Calculated properties

Compound; Space group; Case; Method; Energy of substitution [eV]
In6P5As; No. 6; S at the P position (S_P) (site 2 of 5), 1/10 substitution; DFT-r2SCAN; 0.1
Ba4LaRu3O12; C2/m; Fe substituting for Ru (site 1 of 2), 1 in 6; DFT-PBEsol; -0.8